DFT results

- amorphous TiO2 film surface with an areal OH density of 4.1/nm², bis(ethylcyclopentadienyl)ruthenium adsorbed on a full inhibitor layer of pyridine (bound by pyridine + H* → C5H6N*; 1.4 per nm²), less one molecule per cell,, A = 1.46 nm² per cell: optB88-vdW//r2SCAN+rVV10 (remark: not checked against measurements; one patch of a glass that a learned potential made) molecular adsorption energy (negative if bound) -1.14 eV
- β-Si3N4(0001) (NH2: 6.0 nm⁻², NH: 6.0 nm⁻²), etch step (*N)2SiF2 + H2S(g) → (*N)SiF2(SH) + *NH (H2S breaking the Si-N back bond; once the site has reacted with 1 HF; the site also has a dative bond to *NH2), simulation cell of 1.50 nm²: r2SCAN+rVV10 highest occupied level of the slab (before the step, relative to vacuum) -4.59 eV, lowest unoccupied level of the slab (before the step, relative to vacuum) -0.72 eV, change in the cell's outward dipole (at the transition state, from the surface before the step) 0.08 e Å
- (10-10)-oriented GaN with one Ga–OH bond per surface Ga and one N–H bond per surface N, etch step *Ga + *OH + HBr(g) → *Ga-Br + H2O(g) (HBr turning OH into H2O), simulation cell of 0.99 nm²: RPBE//r2SCAN+rVV10 (remark: not checked against measurements; a higher saddle may lie on the way; the saddle covers only a later part of the step; the saddle covers only part of the step) reverse barrier (from the adsorbed products) 0.77 eV
- F-transfer step from adsorbed SiH2F2 to the Mo(111) surface, SiH2F2* → SiH2F* + F*: r2SCAN+rVV10//rev-vdW-DF2 (remark: the same calculation in rev-vdW-DF2 missed its lab check; it probably has a faster way to split) activation barrier from the adsorbed reactant 0.21 eV, energy of the transition state relative to the gas-phase reactant -1.53 eV
- gaseous IrS, name: iridium monosulfide: B2GP-PLYP-D3(BJ)//ωB97X-D3(BJ) (remark: not checked against measurements) vertical ionization energy 8.89 eV, adiabatic ionization energy 8.89 eV, vertical electron affinity 1.82 eV, adiabatic electron affinity 1.83 eV, anion vertical detachment energy 1.83 eV
- gaseous CoMe, name: methylcobalt: ωB97M-V without VV10//ωB97X-D3(BJ) (remark: not checked against measurements) mean static electronic polarizability 8.63 Å³
- [Si(C9H6NO)(OH)3] (solvent: water), trigonal bipyramidal, singlet, ligand bound by 1 phenolic O and 1 ring N; ligand, in any protonation state: 8-hydroxyquinolinate: ωB97M-V/SMD//B3LYP-D4 with no outer waters intrinsic atomic orbital charge on Si 1.86 e, intrinsic atomic orbital charge on the 8-hydroxyquinolinate ligand -0.29 e, mean intrinsic atomic orbital charge per hydroxide ligand -0.52 e, intrinsic atomic orbital charge on the most positive H 0.411 e
- Si(001)-(2×1):H surface, apart from the reacting sites, reaction SnH4(g) → SnH3* + H* (dissociative adsorption) at the two atoms of one dimer (bare Si and bare Si), A = 2.36 nm² per surface cell: r2SCAN+rVV10 zero-point correction to the activation barrier (from the adsorbed state) 0.00 eV, zero-point correction to the transition-state energy (relative to the separated reactants) 0.04 eV, zero-point correction to the adsorption energy before reaction 0.04 eV, zero-point correction to the reaction energy (from the separated reactants to the product) 0.07 eV